Simulation summary

Ca interstitial in a-SiOCN with 11% H, q = 0, ensemble mean over amorphous models, lowest-energy site in each by r2SCAN meta-GGA (remark: the glass is a bond-switching model) → Bader charge of Ca 1.63 e, total magnetic moment 0.0 μB
AlOs (Pm-3m, no. 221), calcium diffusion by exchange with a vacancy, occupying the Os lattice site, associated with a missing Os atom by r2SCAN meta-GGA → net atomic charge of Ca from Bader analysis, lowest-energy state 1.15 e, m_Ca, lowest-energy state 0 μB, ΔV_rel (ground state) 11.5 Å3, shortest Ca-Al distance in the lowest-energy state 2.75 Å, shortest Ca-Os distance in the lowest-energy state 2.98 Å
TiSi2 (titanium disilicide) (Cmcm, no. 63), Ca_Ti defect by r2SCAN meta-GGA → Bader charge on Ca 1.08 e, local magnetic moment on Ca 0 μB, trace of the relaxation volume tensor 13.4 Å3, minimum Ca-Si distance 2.66 Å, minimum Ca-Ti distance 3.29 Å
ZrB2 (zirconium diboride) (P6/mmm, no. 191), Ca_Zr defect by r2SCAN meta-GGA → Bader charge on Ca 1.20 e, local magnetic moment on Ca 0 μB, trace of the relaxation volume tensor 3.5 Å3, minimum Ca-B distance 2.57 Å, minimum Ca-Zr distance 3.17 Å